Computed values

Q: What does GGA-PBEsol give for CaAg6Ga2 (P4/mmm)?
A: The cell volume per atom is 18 Å3/atom.

Q: What does vdW-DF-cx give for BaCu2S2 (I4/mmm) (+1.5% uniaxial strain along [110]) (remark: without LO-TO splitting)?
A: The maximum zone-center phonon frequency (no LO-TO splitting) is 295 cm-1.

Task: estimate the r²SCAN result for Cs2NaGaBr6 (Fm-3m) (on the lattice of Cs2NaInBr6).
Answer: bulk modulus K 14 GPa

Task: estimate the GGA-PBEsol result for Zr2MgN (Cmcm).
Answer: bulk modulus K 107 GPa

Task: estimate the optB88-vdW result for Ga4PBi3 (R3m) (remark: doubtful: it includes the strain energy of another functional's geometry).
Answer: formation energy 0.0 eV atom⁻¹

Q: What does rev-vdW-DF2 give for GeMoSe3Te (Pm)?
A: The formation energy is -0.1 eV atom⁻¹.

Q: What does GGA-PBEsol give for ZrNbZn6 (Cmmm) (Cmmm order)?
A: The DOS within ~0.4 eV of E_F is 0.497 states/eV per atom and the relative energy E_rel (reference: P4/mmm ordering) is -1.122 meV per atom.

Q: What does MACE-MPA-0 (machine-learned potential) give for Sn8S5SeTe2 (P2/m)?
A: The G_H is 18.77 GPa, the Young's modulus (Voigt–Reuss–Hill average) is 48.78 GPa, the ν_VRH is 0.300, the polycrystalline longitudinal sound velocity is 3.461 km/s, the v_t (polycrystal) is 1.851 km/s and the Debye temperature from elastic constants is 204.2 K.

Task: estimate the MACE-MPA-0 (machine-learned potential) result for In2BP2As (Cm).
Answer: frequency of the lowest Γ-point optical mode (negative values denote imaginary frequencies) 61.76 cm-1

Q: What does GGA-PBEsol give for AlTeS (P21/c) (+3% shear strain between [010] and [001])?
A: The computed VBM–CBM gap is 0.0 eV.

Q: What does GGA-PBEsol give for MgLu3Rh3Zn2 (Amm2) (on the lattice of MgY3Rh3Zn2)?
A: The DOS within ~0.2 eV of E_F is 0.509 states/eV per atom.

Task: estimate the PET-OMat-S (machine-learned potential) result for CaBeSe2 (I-42d).
Answer: frequency of the lowest Γ-point optical mode (negative values denote imaginary frequencies) 50.00 cm-1